Computed values

formula, symmetry, method, E_form [eV/atom]
MoNiAu2, P4mm, PET-OMat-S (machine-learned potential), 0.06